DFT results

## CrRh (Pmma)
DFT-PBEsol results
lattice constant a: 4.141 Å
length of lattice vector b: 2.627 Å
lattice constant c: 4.552 Å
volumetric mass density: 10.39 g/cm^3
average distance from each atom to its closest neighbor: 2.546 Å